Calculated properties

Na2Ag3OsO6 (C2/m) by r2SCAN meta-GGA -> DOS effective mass md* of the conduction band 2.8 m0, NC (300 K) 1.2e+20 cm^-3, energy difference from the first conduction band to the next with the same spin 0.01 eV, valence-band hole effective mass 0.92 m0, hole density-of-states effective mass 2.7 m0, valence band effective density of states Nv at 300 K 1.1e+20 cm^-3
NaNpI6 (R-3) by r2SCAN+U -> per-atom electron population of the occupied Np(6d) states 2.4, per-atom electron population of the occupied Np(5f) states 3.9, occupied Np 5f band centre relative to the VBM -1.31 eV, per-atom electron population of the occupied I(5p) states 5.2, occupied I 5p band centre relative to the VBM -1.19 eV